Ti₃WO₈ (space group #71) | HSE06 hybrid DFT | net magnetic moment: 0.17 μB per atom